Simulation summary

r²SCAN predicts that LaNi2Cu2 [I4/mmm] (remark: metallic, and in good metals electrons carry most of the heat) has a bulk/shear modulus ratio of 3.66, a longitudinal wave speed cL of 4.26 km s⁻¹, a transverse elastic wave velocity vt of 1.91 km s⁻¹, a Debye velocity of 2.15 km s⁻¹, a Debye temperature of 255 K and a minimal lattice thermal conductivity (k_min) of 0.71 W/(m K). r²SCAN gives NbCoNi₄ [No. 216] (remark: metallic, and in good metals electrons carry most of the heat) a bulk/shear modulus ratio of 1.88, a longitudinal wave speed cL of 6.47 km s⁻¹, a transverse elastic wave velocity vt of 3.61 km s⁻¹, a Debye velocity of 4.02 km s⁻¹, a Debye temperature of 526 K and a minimal lattice thermal conductivity (k_min) of 1.5 W/(m K). r²SCAN+rVV10 predicts that SnCl4 [P21/c] has a bulk/shear modulus ratio of 1.53, a longitudinal wave speed cL of 2.33 km s⁻¹, a transverse elastic wave velocity vt of 1.38 km s⁻¹, a Debye velocity of 1.52 km s⁻¹, a Debye temperature of 146 K and a minimal lattice thermal conductivity (k_min) of 0.29 W/(m K). r²SCAN gives Zr₃RuO [No. 63] (remark: metallic, and in good metals electrons carry most of the heat) a bulk/shear modulus ratio of 2.26, a longitudinal wave speed cL of 5.86 km s⁻¹, a transverse elastic wave velocity vt of 3.09 km s⁻¹, a Debye velocity of 3.46 km s⁻¹, a Debye temperature of 402 K and a minimal lattice thermal conductivity (k_min) of 1.0 W/(m K).